Computed values

Task: estimate the Boltzmann transport at a constant relaxation time (r²SCAN's bands fitted to HSE06's, with spin-orbit coupling) result for Bi₂SbS₃ [P3̄m1, #164] (temperature: 300, bands: hse06).
Answer: Seebeck coefficient S at room temperature and zero doping 7 uV/K

Q: What does Boltzmann transport at a constant relaxation time (r²SCAN's bands fitted to HSE06's, with spin-orbit coupling) give for SrSnSb2 [I-42d] (temperature: 300, bands: hse06)?
A: The Seebeck coefficient S at room temperature and zero doping is 131 uV/K.

Q: What does Boltzmann transport at a constant relaxation time (r²SCAN's bands fitted to HSE06's, with spin-orbit coupling) give for LaScPd₂BiSb [P4̄m2, #115] (temperature: 300, bands: hse06)?
A: The Seebeck coefficient S at room temperature and zero doping is 27 uV/K.

Q: What does Boltzmann transport at a constant relaxation time (r²SCAN's bands fitted to HSE06's, with spin-orbit coupling) give for La₅Ge₃N [P6₃/mcm, #193] (temperature: 300, bands: hse06)?
A: The Seebeck coefficient S at room temperature and zero doping is -15 uV/K.

Task: estimate the Boltzmann transport at a constant relaxation time (r²SCAN's bands fitted to HSE06's, with spin-orbit coupling) result for Hf₂TeSe₂S [P2/m, #10] (temperature: 300, bands: hse06).
Answer: Seebeck coefficient S at room temperature and zero doping 234 uV/K

Q: What does Boltzmann transport at a constant relaxation time (r²SCAN's bands fitted to HSE06's, with spin-orbit coupling) give for Hf₄Te₃Se₅ [Pm, #6] (temperature: 300, bands: hse06)?
A: The Seebeck coefficient S at room temperature and zero doping is 185 uV/K.

Task: estimate the Boltzmann transport at a constant relaxation time (r²SCAN's bands fitted to HSE06's, with spin-orbit coupling) result for stannite-type Cu₂ZnGeTe₄ (temperature: 300, bands: hse06).
Answer: Seebeck coefficient S at room temperature and zero doping -99 uV/K

Task: estimate the Boltzmann transport at a constant relaxation time (r²SCAN's bands fitted to HSE06's, with spin-orbit coupling) result for Sc₂SeS [R3m, #160].
Answer: Seebeck coefficient S at room temperature and zero doping -45 uV/K, electron m*_cond at n = 10²⁰ cm⁻³ and 300 K 0.28 m0, CRTA Seebeck coefficient α at an n-type carrier density of 10²⁰ cm⁻³ and 300 K -50 uV/K, transport effective mass of holes for p = 10²⁰ cm⁻³ at room temperature 0.43 m0, constant-relaxation-time thermoelectric power for 10²⁰ holes/cm³ at room temperature -28 uV/K and complexity factor (n-type, 10²⁰ carriers/cm³, 300 K) 7.5